Calculated properties

| Formula | Space group | Case | Method | Remark | Result |
|---|---|---|---|---|---|
| VC | Cmcm | - | LDA | - | average DOS within approximately ±0.2 eV of the Fermi level 0.518 states/eV per atom; Fermi-surface average of vF 4.598 10⁵ m/s |
| CCuS₂Sb₂ | P3m1, trigonal | - | LDA | - | average DOS within approximately ±0.2 eV of the Fermi level 0.317 states/eV per atom |
| HfMo₂Si₄Zr₃ | Amm2, orthorhombic | +2% (001) biaxial strain | rMS-RPBEl | - | average DOS within approximately ±0.2 eV of the Fermi level 0.372 states/eV per atom |
| ordered V₂Al₀.₅Ga₀.₅ | Cmmm, orthorhombic | - | LDA | - | average DOS within approximately ±0.2 eV of the Fermi level 0.874 states/eV per atom |
| Ag₂GaLa₄Ni | R3̄m, rhombohedral | in the La₄AuAg₂Ga lattice | PBEsol | - | average DOS within approximately ±0.2 eV of the Fermi level 0.851 states/eV per atom |
| monoclinic NiCo2Se4 | C2/m | - | PBEsol | - | average DOS within approximately ±0.2 eV of the Fermi level 0.641 states/eV per atom |
| TiSe₂ (titanium(IV) selenide) | P6₃mc, hexagonal | -2% (0001) biaxial strain | rev-vdW-DF2 | - | average DOS within approximately ±0.2 eV of the Fermi level 0.349 states/eV per atom; strain energy per atom 6.411 meV per atom; mean in-plane normal stress in the tension-positive convention -2.476 GPa |
| Au₂CuSb | P4/mmm, tetragonal | in the Au₂CuBi lattice | MS0 | doubtful | average DOS within approximately ±0.2 eV of the Fermi level 0.301 states/eV per atom |